Calculated properties

h-boron nitride, vacant B site (Va_B), at the measured lattice, charge 0, spin 1/2, about C2v symmetry, nucleus: N with 3 B at 1.44 to 1.45 Å, 2.38 Å from the atom with the most spin, mean of 4 alike
functional: r2SCAN on HSE06 geometries
remark: may be spin-contaminated; in a test radical the isotropic part was over 25% off the all-electron value
isotropic ¹⁴N hyperfine coupling a: 13.8 MHz
axial ¹⁴N hyperfine coupling b (A∥ = a + 2b): 2.94 MHz

single layer of Ga₂Se₃ adopting an α-In₂Se₃-type lattice, -4% biaxial strain, uniform polarization reversal at fixed lattice, from fourfold metal below and sixfold above, s = path length over all atoms
functional: r2SCAN+rVV10
remark: not checked against measurements
energy relative to the start at s = 0.3 Å: 6.1 meV per 5-atom cell
energy relative to the start at s = 0.61 Å: 22.0 meV per 5-atom cell
energy relative to the start at s = 0.92 Å: 48.5 meV per 5-atom cell
energy relative to the start at s = 1.22 Å: 76.9 meV per 5-atom cell
energy relative to the start at s = 1.52 Å: 98.0 meV per 5-atom cell
energy relative to the start at s = 1.8 Å: 100.1 meV per 5-atom cell

diffusion of the pair of substitutional Al and a vacancy on Si sites along the (011) twin boundary in C54 TiSi2, conventional cell with a the shortest and c the longest edge
functional: PBEsol
remark: not checked against measurements
migration barrier (along [100]): 0.99 eV
migration barrier (along [01-1]): 0.91 eV
migration barrier in the easiest direction minus the bulk's: 0.11 eV
migration barrier in the easiest direction minus the bulk's, plus the segregation energy: -0.33 eV

wurtzite gallium nitride, Li interstitial next to Ga-site Mg (Liᵢ–Mg_Ga), lowest-energy configuration for each charge state
functional: HSE06
remark: not checked against measurements
relaxation volume (charge 0): 6.7 Å³
slope of the formation energy with tensile biaxial strain in the (001) plane (charge 0): -151 meV/%
slope of the formation energy with tensile strain under uniaxial stress along [100] (charge 0, minimum over orientations): -56 meV/%
slope of the formation energy with tensile strain under uniaxial stress along [100] (charge 0, maximum over orientations): -42 meV/%